Computed values

At the r2SCAN level, Tl2MnCl2Br4 (101) (I4/mmm) (17.1 Å film) shows an ionisation energy of 6.77 eV.
According to r2SCAN, Cs2AuCuSe2 (010) (C2/m) (8.1 Å film) has an ionisation energy of 2.76 eV.
At the rVV10 level, a free-standing 2D crystal of Hf2Se3Te (Pm) (1 layer) shows an ionisation energy of 5.09 eV.
At the r2SCAN level, a free-standing 2D crystal of ZrP2O6F2 (P-3m1) (1 layer) shows an ionisation energy of 8.33 eV.
According to LDA+U, a neutral vacant fluorine site (Vac_F) (site 2 of 3) in a sheet of AuCoF6 (32-atom cell) (remark: doubtful) has an ionisation energy of 7.87 eV.
According to PBEsol, the (11-20) surface of RbNbCl6 (R-3m) (19.2 Å film) (remark: doubtful: this method may have relaxed the cell to another structure than the given one) has an ionisation energy of 7.32 eV.
At the HSE12 level, the (100) surface of ZrSnS4 (P21) (18.7 Å film) shows an ionisation energy of 7.33 eV.
According to PBEsol, Cd2OS (110) (Cmc21) (10.5 Å film) (remark: doubtful: the cells may differ in a second way, such as a distortion that only some of them made, so their differences needn't come from the stated change) has an ionisation energy of 5.72 eV.
At the r2SCAN level, γ-tellurium dioxide (100) (P212121) (8.6 Å film) shows an ionisation energy of 6.90 eV.
At the HSE06 level, the (110) surface of Ba2FeBiO6 (Fm-3m) (5.8 Å film) (remark: not the ground state) shows an ionisation energy of 6.40 eV.
According to r2SCAN, Ca2ZrO4 (010) (Pbam) (4.9 Å film) has an ionisation energy of 5.06 eV.
At the HSEsol level, CuBi3O6 (110) (P2/m) (6.3 Å film) shows an ionisation energy of 5.96 eV.
According to r2SCAN, RbBaHgBi (110) (F-43m) (11.9 Å film) has an ionisation energy of 2.79 eV.
At the HISS level, the (001) surface of AmI2 (P21/c) (11.4 Å film) shows an ionisation energy of 5.09 eV.
According to EV93, the (100) surface plane of SrO2 (strontium peroxide) (Cmcm) (10.3 Å film) has an ionisation energy of 3.49 eV.
According to HSE06, La2Pd2O5 (101) (P42/m) (8.5 Å film) has an ionisation energy of 5.37 eV.